## orthorhombic Ca3MgSn2 intermetallic in Ibam
DFT (r2SCAN) results
rms displacement along one axis at 298 K (Ca): 0.125 Å
rms displacement along one axis at 298 K (Mg): 0.117 Å
rms displacement along one axis at 298 K (Sn): 0.108 Å

## PrLuO3 in Pnma
DFT (r2SCAN) results
static permittivity: 25.5

## monoclinic Gd4O4Se4Ti in C2/m
DFT (r2SCAN) results
remark: has imaginary modes; without LO-TO splitting
top optical phonon: 618 cm-1

## monoclinic Ba2Se2SiTe2 in P21/m, at 300 K
r2SCAN+rVV10 results
lattice thermal conductivity: 1.1 W/(m K)
isotopically pure lattice thermal conductivity: 1.1 W/(m K)
lattice thermal conductivity in 100 nm grains: 0.86 W/(m K)
lattice thermal diffusivity: 0.94 mm²/s
isochoric heat capacity: 1.18 MJ/(m³ K)
heat capacity weighted anharmonic linewidth percent of frequency: 2.1